Calculated properties

[DFT (PBEsol)] Cs2UI6 (space group P-3m1): heat of formation = -1.35 eV atom⁻¹
[r2SCAN meta-GGA] stannite Cu2ZnSiTe4 (space group I-42m), ε_biax = +2.4% in the (001) plane, all other strains zero: E(ε) − E(0) = 11.02 meV atom⁻¹, mean biaxial stress (tension positive) = 2.669 GPa
[MACE-MPA-0 (machine-learned potential)] SnGe3Si6 (space group Imm2), +2.25% shear strain between [001] and [010]: E(ε) − E(0) = 1.367 meV atom⁻¹, τ_shear = 0.872 GPa
[TM] CuPtCo2O4 (space group P2/c), at 2 GPa: density of electronic states g(E) within roughly 0.4 eV on either side of the Fermi level = 0.309 states/eV per atom
[PET-OMat-S (machine-learned potential)] PbMn2STe2 (space group Imm2) (remark: not the ground state): lowest zone-center optical phonon frequency (negative if imaginary) = 23.32 1/cm
[rev-vdW-DF2] PbSrSbBr (space group R3m): volume per atom = 35.6 Å³ per atom
[vdW-DF] MgZn3Se4 (space group Cm): average electron effective mass = 0.13 mₑ
[r2SCAN meta-GGA] Ni3Sn2In (space group Cmcm): volume per atom = 17.1 Å³ per atom